Simulation summary

When a Zn atom (neighbours O at 1.93, 2.01 and 2.02 Å; H at 1.65 Å; nearest metal Zn at 2.98 Å; 1.65 Å from the defect) at an O vacancy holding one H (charge +1; as H on metal; the missing O was bonded to 1 In and 2 Zn; nearest metals Zn at 1.8 Å, In at 2.2 Å, Zn at 2.3 Å, In at 2.8 Å and Ga at 3.1 Å) in melt-quenched amorphous InGaZnO₄ (quench rate 270 K/ps) is calculated with r2SCAN ΔSCF (remark: not checked against measurements; a learned potential made the glass; includes a lasting rearrangement of the glass; without the cell's charged background, about 0.2 eV higher per unit of positive charge), the core-level Zn 2p binding-energy shift (relative to its element's mean in the defect-free film) is 0.28 eV. We ran LAK ΔSCF on r2SCAN geometries on a Zn atom (neighbours O at 1.89, 1.97, 2.00 and 2.01 Å; nearest metal In at 2.94 Å) in amorphous In-Ga-Zn-O (In:Ga:Zn = 1:3:2) (defect-free, quenched sample 1) (remark: not checked against measurements; a learned potential made the glass) and found that its core-level Zn 2p binding-energy shift (relative to its element's mean in the defect-free film) is -0.27 eV. We ran HSE06 ΔSCF on r2SCAN geometries on a Zn atom (with a share of the trapped electrons; neighbours O at 1.98, 2.01 and 2.01 Å; nearest metal Zn at 2.45 Å; 2.57 Å from the defect) at interstitial H (charge -1; as a hydroxyl; nearest metals Zn at 2.3 Å, Zn at 2.5 Å, Zn at 2.6 Å, In at 2.7 Å and Zn at 3.0 Å) in amorphous InZnO_x (In/Zn = 1/3) (remark: not checked against measurements; a learned potential made the glass; it may ionize in a larger cell; metals trap two of the electrons, and in HSE06 such forms are almost never as stable as charge +1; without the cell's charged background, about 0.2 eV higher per unit of positive charge) and found that its core-level Zn 2p binding-energy shift (relative to its element's mean in the defect-free film) is -0.79 eV. We ran r2SCAN ΔSCF on Cu on Zn's site next to interstitial Zn in wurtzite ZnO [P63mc] (charge +1, atom: Zn with 4 O at 1.90 to 2.24 Å, 1 Cu at 2.27 Å and 2 Zn at 2.65 Å, part of the defect) (remark: such values missed their lab check, which had only other elements) and found that its core-level Zn 2p binding-energy shift (relative to the perfect crystal) is 1.15 eV, its initial-state part of the Zn 2p shift (relative to the perfect crystal) is 1.58 eV and its final-state (screening) part of the Zn 2p shift (relative to the perfect crystal) is -0.43 eV.